At the DFT-r2SCAN level, Sb₂BiBrI₂(100) (P2₁, No. 4) (8.7 Å film) shows a conduction band minimum below the vacuum level of 4.21 eV.